1. TaC, (11-20) film, about 8 Å thick, with V for the outermost Ta: PBEsol work function 4.0 eV
2. MoSi$_{6}$W$_{2}$ (0 0 1) surface (C222), t$_{film}$ = 13.2 Å: PBE work function 4.3 eV
3. BiPd (P63/mmc), (11-20) surface, 8.5 Å film: PBE work function 4.3 eV
4. Al$_{9}$Pt$_{2}$ (0 0 1) surface (P2$_{1}$/c), t$_{film}$ = 13.2 Å: PBEsol work function 4.4 eV